| formula | symmetry | method | result | experimental value |
|---|---|---|---|---|
| orthorhombic NiCs2As2 | Cmcm, no. 63 | DFT (r2SCAN) | crystallographic density Dx 4.62 g/cm³; decomposition energy ΔEd (compound minus competing phases) 22 meV atom⁻¹; energy of cohesion 2.87 eV per atom | - |
| orthorhombic Ir3Sc2Si2 | Pbam, no. 55 | DFT (r2SCAN) | crystallographic density Dx 10.95 g/cm³; decomposition energy ΔEd (compound minus competing phases) 80 meV atom⁻¹; energy of cohesion 6.59 eV per atom; density of states at the Fermi level 0.69 per eV per atom | - |
| hexagonal CaLiP | P-62m, no. 189 | LAK | crystallographic density Dx 2.22 g/cm³; decomposition energy ΔEd (compound minus competing phases) 10 meV atom⁻¹ | - |
| tetragonal AlCa9BaLi | I-4m2, no. 119 | DFT (r2SCAN) | crystallographic density Dx 1.86 g/cm³; energy of cohesion 2.19 eV per atom; density of states at the Fermi level 1.04 per eV per atom | - |
| monoclinic Pb2Cs2S3 | Cm, no. 8 | DFT (r2SCAN) | crystallographic density Dx 4.79 g/cm³; energy of cohesion 3.22 eV per atom | - |
| tetragonal Sn2Pt13Ir2Hf3 | P4mm, no. 99 | DFT (PBE) | crystallographic density Dx 18.66 g/cm³; decomposition energy ΔEd (compound minus competing phases) 29 meV atom⁻¹; energy of cohesion 6.36 eV per atom; density of states at the Fermi level 0.37 per eV per atom | - |
| LiAgSnF6 | Pc | DFT (r2SCAN) | crystallographic density Dx 4.74 g/cm³; energy of cohesion 3.95 eV per atom | - |
| rhombohedral Cr4Na3F12 | R-3, no. 148 | r2SCAN+U | crystallographic density Dx 3.38 g/cm³; decomposition energy ΔEd (compound minus competing phases) 41 meV atom⁻¹ | - |
| tetragonal MnBeN2 | I-42d, no. 122 | DFT (r2SCAN) | crystallographic density Dx 4.21 g/cm³; decomposition energy ΔEd (compound minus competing phases) 199 meV atom⁻¹; energy of cohesion 4.76 eV per atom; density of states at the Fermi level 0.31 per eV per atom | - |
| trigonal Sr2BaAs2 | P-3m1, no. 164 | DFT (r2SCAN) | crystallographic density Dx 4.21 g/cm³; decomposition energy ΔEd (compound minus competing phases) -8 meV atom⁻¹; energy of cohesion 3.63 eV per atom | - |
| monoclinic Sc7Cl10 | Cm, no. 8 | DFT (r2SCAN) | crystallographic density Dx 2.64 g/cm³; energy of cohesion 4.39 eV per atom; density of states at the Fermi level 0.22 per eV per atom | - |
| hexagonal Ba2RaBr6 | P-62m, no. 189 | r2SCAN+rVV10 | crystallographic density Dx 5.26 g/cm³; decomposition energy ΔEd (compound minus competing phases) 10 meV atom⁻¹; energy of cohesion 4.20 eV per atom | - |
| tetragonal FeNaSe2 | I-42d, no. 122 | r2SCAN+rVV10 | crystallographic density Dx 3.81 g/cm³; decomposition energy ΔEd (compound minus competing phases) 32 meV atom⁻¹; energy of cohesion 3.60 eV per atom | - |
| trigonal Ni2Mn4Ba3P6 | P-3m1, no. 164 | DFT (r2SCAN) | crystallographic density Dx 4.87 g/cm³; decomposition energy ΔEd (compound minus competing phases) 156 meV atom⁻¹; energy of cohesion 4.08 eV per atom; density of states at the Fermi level 0.30 per eV per atom | - |
| K2Ta3Cl9 | C2/m | r2SCAN+rVV10 | crystallographic density Dx 4.52 g/cm³; decomposition energy ΔEd (compound minus competing phases) -38 meV atom⁻¹; energy of cohesion 4.57 eV per atom | - |
| cubic Sn2Pd3RhGd2 | Pn-3m, no. 224 | DFT (PBE) | crystallographic density Dx 10.26 g/cm³; decomposition energy ΔEd (compound minus competing phases) 40 meV atom⁻¹; energy of cohesion 4.60 eV per atom; density of states at the Fermi level 0.56 per eV per atom | - |
| orthorhombic NiMg4SiH4 | Amm2, no. 38 | DFT (r2SCAN) | crystallographic density Dx 2.35 g/cm³; decomposition energy ΔEd (compound minus competing phases) 59 meV atom⁻¹; energy of cohesion 2.79 eV per atom | - |
| monoclinic Ga2Co6Se7S2 | Cm, no. 8 | DFT (r2SCAN) | crystallographic density Dx 5.07 g/cm³; decomposition energy ΔEd (compound minus competing phases) 14 meV atom⁻¹; energy of cohesion 3.85 eV per atom | - |
| V3AuN | Pm-3m | DFT (PBEsol) | crystallographic density Dx 10.02 g/cm³; density of states at the Fermi level 1.12 per eV per atom | - |
| hexagonal GaInZnS4 | P6_3mc, no. 186 | r2SCAN+rVV10 | crystallographic density Dx 4.22 g/cm³; decomposition energy ΔEd (compound minus competing phases) 84 meV atom⁻¹; energy of cohesion 3.59 eV per atom | - |
| tetragonal CuNaSe | P4/nmm, no. 129 | r2SCAN+rVV10 | crystallographic density Dx 4.99 g/cm³; decomposition energy ΔEd (compound minus competing phases) 37 meV atom⁻¹; energy of cohesion 3.37 eV per atom | - |
| CdCl2-type NiI2 | - | r2SCAN+rVV10 | crystallographic density Dx 5.92 g/cm³; decomposition energy ΔEd (compound minus competing phases) -180 meV atom⁻¹; energy of cohesion 2.94 eV per atom | density 5.834 g/cm³ (hexagonal), cohesive energy 2.48 eV per atom (heats of formation) |
| hexagonal ZnRu3Lu2 | P6_3/mmc, no. 194 | DFT (r2SCAN) | crystallographic density Dx 11.59 g/cm³; decomposition energy ΔEd (compound minus competing phases) 21 meV atom⁻¹; energy of cohesion 5.22 eV per atom; density of states at the Fermi level 0.77 per eV per atom | - |
| tetragonal ZrY2O4Te | P4/mmm, no. 123 | DFT (r2SCAN) | crystallographic density Dx 6.06 g/cm³; decomposition energy ΔEd (compound minus competing phases) 78 meV atom⁻¹; energy of cohesion 6.80 eV per atom | - |